crystal; case; method; remark; result
Si dangling-bond center with three Si-O back bonds near the interface of nitrided SiO2 on (110)-oriented Si; 6.1 Å into the amorphous SiO2 from interface 1; HISS; "one site in one model; one charge is only metastable; the same calculation in HSE06 missed its lab check"; E(0/-1) − EV, with EV of Si 2.50 eV
an O vacancy near the interface of Hf0.5Zr0.5O2/SiO2 on Si(001); 2.6 Å into the amorphous SiO2 from interface 3, the second interface of SiO2 with Hf0.5Zr0.5O2, at a site bonded to 1 Hf + 1 Si; r2SCAN; "one site in one model; the same calculation in HSE06 missed its lab check"; E(+1/0) − EV, with EV of Si 0.16 eV
an O vacancy near the interface of HfO2/SiO2 on Si(110); 1.6 Å into the amorphous SiO2 from interface 2, the first interface of SiO2 with HfO2, at a site bonded to 2 Si; HISS; "one site in one model; a metastable level in HSE06; not converged with the cell's size; the same calculation in HSE06 missed its lab check"; E(+2/+1) − EV, with EV of Si 0.61 eV
N dangling bond (backed by two Si) near the interface of Si2N2O on Si(001); 0.4 Å into the amorphous Si2N2O from interface 1; HISS; "one site in one model; one charge is only metastable; the defect moves or rebonds away from this site; a nearby site is lower; a lower state of another sort isn't counted; the same calculation in HSE06 missed its lab check"; E(0/-1) − EV, with EV of Si 1.94 eV
near-interface Si dangling bond backed by three Si, HfO2 on Si(001); 0.7 Å into the Si from interface 2, the lower (001) face of Si against HfO2; HSE06; "one site in one model; this method failed its lab check"; E(0/-1) − EV, with EV of Si 0.05 eV
near-interface Si dangling bond backed by three Si, Al2O3 on Si(001); 0.9 Å into the Si from interface 1, the upper (001) face of Si against Al2O3; HSE06; "one site in one model; this method failed its lab check"; "E(+1/0) − EV, with EV of Si 0.05 eV; E(0/-1) − EV, with EV of Si 0.59 eV"
N dangling bond (backed by two Si) near the interface of Si3N4 on Si(001); 0.7 Å into the Si from interface 1; HSE06; "one site in one model; this method failed its lab check"; "E(+1/-1) − EV, with EV of Si 0.03 eV; CTL (+1/-1) depth below the Si CBM 1.10 eV; thermodynamic transition level ε(+1/-1) relative to the valence band maximum of amorphous Si3N4 1.54 eV; conduction band minimum of amorphous Si3N4 minus the (+1/-1) charge transition level 2.90 eV"
V_N near the Si4O5N2/Si(001) interface; 0.4 Å into the amorphous Si4O5N2 from interface 1, at a site bonded to 3 Si; r2SCAN; "one site in one model; the defect moves or rebonds away from this site; the same calculation in HSE06 missed its lab check"; E(+1/0) − EV, with EV of Si 0.69 eV